First-principles data

vacuum-separated ZrO2 (010) slab containing 6 cation planes and constructed from the non-centrosymmetric orthorhombic structure (space group Pca2_1), polar direction c, strained -3% along both in-plane directions, no surface passivation | one-shot HSE06 on r2SCAN+rVV10 orbitals and geometries (remark: not checked against measurements; it may have no barrier to the lower form; only metastable) | surface energy (mean of both faces, relative to the equally strained crystal): 1.74 J/m2 | energy relative to the bulk monoclinic (P21/c) phase without strain: 593.2 meV per cation
AlN, Ni-for-Al substitution, charge state -1, 2 unpaired electrons, free-carrier scattering neglected, defect concentration 1 × 10²⁰ cm⁻³, directionally averaged | HSE06 (partly with r2SCAN force constants) + T-matrix and Boltzmann transport (remark: the same calculation in r2SCAN missed its lab check on dopants that give free carriers; the defect's scattering is probably a little low; leaves out scattering by the defect's spin or reorientation; from a small supercell, whose images affect the defect strongly; the force constants are rough) | lattice thermal conductivity at 300 K (with only the defect's force-constant change): 144 W/(m K)
the aqueous cleavage of the Si-N bond of Si(NHSiH3)3-NH2 (a cluster model of silicon nitride) by water (helped by HF), 3 further explicit waters, etchant at 1 mol/L, associative path | PBE0-D3(BJ)/SMD//B3LYP-D4 (remark: this method missed its lab check; another of the molecules may react from a side branch more easily; ωB97M-V's Si-N barriers are far below those from measured etch rates) | Gibbs energy barrier at 25 °C (largest rise from the reactants or any minimum reached first): 51.0 kJ/mol | log10 of the Eyring rate per bond in s⁻¹ (25 °C, 1 mol/L of etchant): 3.9
reaction Rh(EtCp)(cod)* + H* → Rh(cod)* + EtCpH* on Rh(111) precovered with 10.2 H per nm², 1.57 nm² cell, EtCpH: 1-ethylcyclopentadiene, cod: 1,5-cyclooctadiene | harmonic transition-state theory on rev-vdW-DF2 (remark: this method missed its lab check on clean surfaces' barriers; the barrier may be too high, as the path starts above the reactants' lowest state; the path may rise further; a lower path may have been missed; only an estimate, as no saddle converged; may be too fast, as any rise to the separated fragments isn't counted) | log10 of the forward rate constant in s⁻¹ (200 °C, per site at unit coverages): 0.0 | log10 of the forward rate constant in s⁻¹ (300 °C, per site at unit coverages): 2.3 | log10 of the forward rate constant in s⁻¹ (400 °C, per site at unit coverages): 3.9
clean Ag(111) single-crystal surface, ordered monolayer of the amine C12H27N (R-NH2 → RNH2*, R = dodecyl) | rev-vdW-DF2 (remark: not checked against measurements; a small difference, which magnifies errors; at one density or more, not every molecule is bonded to the surface) | reaction energy per added molecule (on going from 4.63 to 5.56 per nm², negative if favourable): -2.1 eV
GaAs, defect pair of an As-on-Ga antisite and a Ga vacancy, charge 0, spin 1/2, about C1 symmetry, nucleus: As with 3 Ga at 2.43 to 2.46 Å, with the most spin | r2SCAN on HSE06 geometries (remark: probably depends on the cell's size; the isotropic part lacks core polarization; in a test radical the isotropic part was over 25% off the all-electron value) | isotropic ⁷⁵As hyperfine coupling a: 329 MHz | axial ⁷⁵As hyperfine coupling b (A∥ = a + 2b): 139 MHz
Ru (P63/mmc), Mo-H pair (Mo on Ru's site and interstitial H), 96-site supercell, 3.31 Å apart, sharing 3 host neighbours, H beside 6 Ru | r²SCAN (remark: not checked against measurements) | binding energy (positive if they attract): 0.021 eV
β-Ga2O3 (No. 12), defect pair of a Ge-for-Ga substitution and a Zn-for-Ga substitution, most favourable atomic arrangement for each defect charge | DD-r2SCAN (remark: not checked against measurements) | relaxation volume (charge +1, Fermi level at the valence band top): 3.1 Å³ | relaxation volume (charge +1, Fermi level at the conduction band bottom): 10.3 Å³
hydroxylated α-cristobalite SiO2(101) (single silanols, 4.9 OH/nm²), band of the rock of CH3 bonded to C (mixed with the Hf-O stretch of O bonded to C and Hf; the 3rd highest in wavenumber of 3 such; one mode per cell) at the reacting site after the step O-HfCl3* + iPrOH → O-HfCl2(OiPr)* + HCl (earlier: HfCl4 binds at O-H and loses Cl as HCl), in-plane cell area of 1.6 nm² | r2SCAN+rVV10 (remark: such values missed their lab check in r2SCAN+rVV10; the product may have lower forms) | harmonic wavenumber: 561 cm-1 | harmonic wavenumber with D in place of H: 493 cm-1
gaseous NbF5(NCMe), name: (acetonitrile)pentafluoroniobium | B2GP-PLYP-D3(BJ)//ωB97X-D3(BJ) (remark: not checked against measurements) | adiabatic ionization energy (the cation is rearranged): 11.87 eV | vertical electron affinity: 0.32 eV | anion vertical detachment energy (the anion is in loosely held pieces): 3.02 eV
amorphous mixed oxide of indium, gallium and zinc in the atomic proportions 1:3:6, O atom (bonded to 1 Ga and 3 Zn; 3.83 Å from the defect) at an O vacancy (charge +2; the missing O was bonded to 1 Ga and 2 Zn; nearest metals Zn at 2.3 Å, Zn at 2.4 Å, Zn at 2.9 Å, Ga at 3.0 Å and Ga at 3.1 Å) | HSE06 on r2SCAN geometries (remark: such values missed their lab check; a learned potential made the glass; includes a lasting rearrangement of the glass) | quadrupole coupling C_Q of ¹⁷O: -4.71 MHz
CaMgSi2O6 in non-crystalline form, one He atom, at one cell's bottleneck, in a ring of 2 Ca, 1 Mg, 1 Si and 4 O atoms, centred 1.98 Å from the nearest atom of the undisturbed glass, closest contact He to Ca 2.15 Å, at the transition state | r2SCAN+rVV10 (remark: a learned potential made the glass) | harmonic wavenumber of the guest with the glass held still (highest mode): 610 cm-1 | harmonic wavenumber of the guest with the glass held still (2nd highest mode): 460 cm-1
alpha-Al2O3 (No. 167), defect pair of a Zn-for-Al substitution and an interstitial H atom, charge -1, spin 1/2, about C3 symmetry, nucleus: Zn with 1 H at 1.77 Å and 6 O at 1.99 to 2.15 Å, part of the defect, 1.77 Å from the atom with the most spin | PBEsol on HSE06 geometries (remark: this charge is never the stable one; the isotropic part lacks core polarization) | isotropic ⁶⁷Zn hyperfine coupling a: 1.93 MHz | axial ⁶⁷Zn hyperfine coupling b (A∥ = a + 2b): 6.93 MHz
In-Zn-O in the amorphous phase (In:Zn at. ratio 2:1), O atom (bonded to 1 In and 3 Zn; 3.11 Å from the defect) at an O vacancy (charge +2; the missing O was bonded to 1 In and 3 Zn; nearest metals Zn at 1.9 Å, Zn at 2.3 Å, Zn at 2.4 Å, In at 2.5 Å and In at 3.3 Å) | HSE06 on r2SCAN geometries (remark: such values missed their lab check; a learned potential made the glass) | quadrupole coupling C_Q of ¹⁷O: 2.77 MHz
amorphous In-Ga oxide (In:Ga = 1:1), Ga atom (bonded to 4 O; 3.66 Å from the defect) at an O vacancy (charge 0; the missing O was bonded to 2 In and 2 Ga; nearest metals In at 2.0 Å, Ga at 2.0 Å, Ga at 2.4 Å, In at 2.9 Å and In at 3.4 Å) | HSE06 on r2SCAN geometries (remark: such values missed their lab check; a learned potential made the glass) | quadrupole coupling C_Q of ⁷¹Ga: -21.3 MHz
Ir(acac)(CO)2 adsorbed on Ir(211) precovered with 2.2 Si per nm², 1.82 nm² cell, acac: acetylacetonate | optB88-vdW//rev-vdW-DF2 (remark: the same calculation in rev-vdW-DF2 missed its lab check on clean surfaces; it binds differently on the clean surface) | change in adsorption energy from the clean surface (positive if weaker): 0.93 eV